r2SCAN meta-GGA predicts that substitutional H on an O site (H_O) in low-density amorphous InGaZnO₄ (5.53 g/cm³) (EF at the CBM, chemical potentials referenced to ½O₂ and ½H₂) (remark: a learned potential made the glass; not checked against measurements; some of its traps are shallow in r2SCAN, and may ionise in a larger cell) has a site-to-site variation (standard deviation) of ΔHf for the defect with charge -1 of 0.43 eV.